silicon (Si) (Fd-3m), As_Si at the (111) CTB, charge +1 | DFT-r2SCAN (remark: not checked against measurements) | E<sub>seg</sub> at the site nearest the fault plane, negative for binding: -0.018 eV
Si–O bond cleavage in Si(OH)<sub>3</sub>-OSi(OH)<sub>3</sub> (a cluster model of SiO<sub>2</sub>) by HF<sub>2</sub>⁻ in aqueous solution, 3 further explicit waters, etchant at 1 mol/L, associative path | LC-ωPBE-D3(BJ)/SMD//B3LYP-D4 (remark: this method missed its lab check; the change with temperature is unreliable) | decadic logarithm of the Eyring–Polanyi rate per bond in s⁻¹ at 80 °C with etchant at 1 mol dm⁻³: 4.3
the gas-phase reaction As(SiMe3)3 → As(SiMe3)2 + SiMe3 | r²SCAN-D4//PBE0-D3(BJ) | DH_298 (bond dissociation enthalpy): 284.9 kJ/mol
gaseous Zr2(acac)2(OiPr)6 in the saturated vapor over solid Zr2(acac)2(OiPr)6, molecular crystal, space group P-1, 1 formula unit per primitive cell | r²SCAN-D4//rev-vdW-DF2 (remark: the same calculation in rev-vdW-DF2 missed its lab check on differences between like compounds; melting and decomposition are ignored; this method overstates metal-organics' vapor pressures, on average over tenfold; the volume may be wrong, to judge by measurements) | mole fraction x at the 1 Torr vapor-pressure temperature: 1
gaseous In(allyl)Me, name: (allyl)(methyl)indium | ωB97M-V//ωB97X-D3(BJ) (remark: not checked against measurements; a structure keeps a stray imaginary mode) | AEA: 1.60 eV | anion vertical detachment energy: 2.18 eV
amorphous Al<sub>2</sub>O<sub>3</sub> on the (001) surface of SnO, Sn atom (bonded to 4 O at 2.07 to 2.15 Å and 1 Al at 2.66 Å; 2.0 Å into the SnO from the interface) in a stack | r²SCAN ΔSCF on HSE06+D3(BJ) geometries (remark: atoms' shifts narrowly missed their lab check; one small model of the interface) | ΔBE(Sn 3d) vs. the SnO interior mean: 0.60 eV
reaction AlH(N(CH3)2)2* → Al(N(CH3)2)2* + H* on Al-terminated γ-TiAl(110) | rev-vdW-DF2 (remark: this method puts whole depositions too far uphill) | Δ<sub>r</sub>E for separately adsorbed species: -0.36 eV
a Ga dangling bond (backed by three N) near the interface of SiO2 on GaN(1-100), 0.6 Å into the GaN from interface 1 | HISS (remark: one site in one model; shallow levels aren't counted) | lowest-energy charge state with the Fermi level at the GaN valence band edge: 1 e | most stable defect charge when the Fermi energy is at the bottom of the GaN conduction band: 0.00 e